Computed values

Calculations on OsAsTe (P2_1/c) with r2SCAN (remark: without LO-TO splitting) yield a highest-frequency Γ mode without LO–TO splitting of 307 cm-1.
With r2SCAN+D4, we obtain for BiLaO2Br2 (P2_1/m) (remark: without LO-TO splitting) a highest-frequency Γ mode without LO–TO splitting of 479 cm-1.
Calculations on PdRb2I2Br4 (I4/mmm) with r2SCAN+rVV10 (remark: without LO-TO splitting) yield a highest-frequency Γ mode without LO–TO splitting of 257 cm-1.
Calculations on HfSeS (P3m1) with r2SCAN+rVV10 (remark: without LO-TO splitting) yield a highest-frequency Γ mode without LO–TO splitting of 306 cm-1.
Calculations on CsHgTaTe4 (I-4) with r2SCAN (remark: without LO-TO splitting) yield a highest-frequency Γ mode without LO–TO splitting of 216 cm-1.
With r2SCAN, we obtain for Be2Li2O3 (C2/m) (remark: without LO-TO splitting) a highest-frequency Γ mode without LO–TO splitting of 960 cm-1.
With r2SCAN+rVV10, we obtain for Ga2I3 (R-3) (remark: without LO-TO splitting) a highest-frequency Γ mode without LO–TO splitting of 287 cm-1.
With r2SCAN, we obtain for rubidium hexafluorobismuthate (RbBiF6) (P4_2/m) (remark: without LO-TO splitting) a highest-frequency Γ mode without LO–TO splitting of 586 cm-1.
With r2SCAN+U, we obtain for Co3LiO5 (Cm) (remark: without LO-TO splitting) a highest-frequency Γ mode without LO–TO splitting of 699 cm-1.
With r2SCAN+rVV10, we obtain for Ag2CdI4 (I-42m) (remark: without LO-TO splitting) a highest-frequency Γ mode without LO–TO splitting of 145 cm-1.
With r2SCAN, we obtain for Pb2OF2 (P-4m2) (remark: without LO-TO splitting) a highest-frequency Γ mode without LO–TO splitting of 383 cm-1.
With r2SCAN, we obtain for TiGeO4 (P2_1/c) (remark: without LO-TO splitting) a highest-frequency Γ mode without LO–TO splitting of 822 cm-1.
With r2SCAN, we obtain for BaLiBr3 (Cmcm) (remark: without LO-TO splitting) a highest-frequency Γ mode without LO–TO splitting of 309 cm-1.
With HSE06, we obtain for lithium magnesium orthosilicate (Li2MgSiO4) (I-4) (remark: without LO-TO splitting) a highest-frequency Γ mode without LO–TO splitting of 893 cm-1.
With r2SCAN, we obtain for Sn2ZrO6 (Pnnm) (remark: without LO-TO splitting) a highest-frequency Γ mode without LO–TO splitting of 766 cm-1.
With HSE06, we obtain for NaTa(BO3)2 (P-3) (remark: without LO-TO splitting) a highest-frequency Γ mode without LO–TO splitting of 1249 cm-1.
With r2SCAN, we obtain for sodium hexafluoroarsenate (NaAsF6) (I4/m) (remark: without LO-TO splitting) a highest-frequency Γ mode without LO–TO splitting of 689 cm-1.
With r2SCAN, we obtain for PbLuCuSe2S (Pnma) (remark: without LO-TO splitting) a highest-frequency Γ mode without LO–TO splitting of 268 cm-1.
Calculations on ordered Cs2W1.5Mo1.5O10 (C2) with r2SCAN (remark: without LO-TO splitting) yield a highest-frequency Γ mode without LO–TO splitting of 988 cm-1.
Calculations on Na4B2O5 (C2/c) with r2SCAN (remark: without LO-TO splitting) yield a highest-frequency Γ mode without LO–TO splitting of 1387 cm-1.
With r2SCAN, we obtain for CeCs2F6 (P-3m1) (remark: without LO-TO splitting) a highest-frequency Γ mode without LO–TO splitting of 507 cm-1.
Calculations on Te2SeO7 (P-1) with r2SCAN+D4 (remark: without LO-TO splitting) yield a highest-frequency Γ mode without LO–TO splitting of 997 cm-1.
Calculations on ZrPbS3 (Pnma) with r2SCAN+rVV10 (remark: without LO-TO splitting) yield a highest-frequency Γ mode without LO–TO splitting of 342 cm-1.
Calculations on NiK2Te2 (Immm) with r2SCAN+rVV10 (remark: without LO-TO splitting) yield a highest-frequency Γ mode without LO–TO splitting of 242 cm-1.
Calculations on MoTiNa2O6 (R3) with HSE06 (remark: without LO-TO splitting) yield a highest-frequency Γ mode without LO–TO splitting of 854 cm-1.
Calculations on WSc2O6 (P321) with r2SCAN (remark: without LO-TO splitting) yield a highest-frequency Γ mode without LO–TO splitting of 850 cm-1.
With HSE06, we obtain for AuCuS (Cmcm) (remark: without LO-TO splitting) a highest-frequency Γ mode without LO–TO splitting of 363 cm-1.
With r2SCAN+rVV10, we obtain for TaTiLaO6 (Cm) (remark: without LO-TO splitting) a highest-frequency Γ mode without LO–TO splitting of 803 cm-1.
Calculations on RbNaTa2O6 (R3m) with r2SCAN (remark: without LO-TO splitting) yield a highest-frequency Γ mode without LO–TO splitting of 929 cm-1.
With HSE06, we obtain for ZnThSbP (P3m1) (remark: without LO-TO splitting) a highest-frequency Γ mode without LO–TO splitting of 301 cm-1.
Calculations on Re2WRb4O12 (P-3m1) with r2SCAN (remark: without LO-TO splitting) yield a highest-frequency Γ mode without LO–TO splitting of 1009 cm-1.
Calculations on TeSeO4 (P2_1) with r2SCAN+rVV10 (remark: without LO-TO splitting) yield a highest-frequency Γ mode without LO–TO splitting of 897 cm-1.